zircon-type HfSiO₄, W interstitial (Wᵢ)
functional: r2SCAN
remark: this charge state isn't settled
QTAIM charge of the W atom with the defect in the +4 charge state: 2.33 e